Simulation summary

Formula	Space group	System	Method	Dopant acceptor level above the VBM [eV]	Depth of the defect's deepest level from the nearer band edge [eV]
Al2MgGeP4	Pmn21	Si substituting for P	r2SCAN, against HSE06's band edges	1.07	0.99
Al2GaAg2LiO6	R-3m	Be substituting for Al	r2SCAN, against HSE06's band edges	0.34	0.34